formula  system  theory  remark  shortest bond distance d(W–Cl) [Å]  max. W-Cl bond distance [Å]  bond length R(W–OH₂) [Å]
[WCl5(H2O)]⁻ dissolved in water  octahedral, S = 1  B3LYP-D4/C-PCM with no outer waters  a species may have a lower form  2.391  2.401  2.222